r2SCAN gives Ni2Pt2Zn3Ge(103) surface in P4/mmm, tetragonal (no spin) a surface energy σ of 1.3 J m⁻². r2SCAN predicts that calcium thioaluminate(010) surface in Fddd, orthorhombic has a surface energy σ of 0.5 J m⁻². r2SCAN predicts that W6AlGe(001) surface in Pmma, orthorhombic has a surface energy σ of 1.6 J m⁻². r2SCAN predicts that Nb10Ge7(21-30) surface in P-31m, trigonal (remark: perhaps lowered by a distortion) has a surface energy σ of 2.0 J m⁻². r2SCAN predicts that BaMg2Ga2N4(120) surface in P4/m, tetragonal has a surface energy σ of 1.0 J m⁻². r2SCAN gives Y4PdGa12(100) surface in Im-3m, cubic a surface energy σ of 1.2 J m⁻². r2SCAN gives the (102) surface of ZrTi8O6 in P2/m a surface energy σ of 1.7 J m⁻². r2SCAN gives the (11-26) surface of Sr3Ir2O9 in R-3c a surface energy σ of 0.7 J m⁻².